Simulation summary

- LaMgBi2 in P4/nmm: r2SCAN+rVV10, with independent particles optical constant k of the film at 248 nm 2.68, optical constant n of the film at a wavelength of 248 nm 1.38
- YScO2 in R-3m: r2SCAN, with independent particles optical constant k of the film at 248 nm 0.55, optical constant n of the film at a wavelength of 248 nm 1.68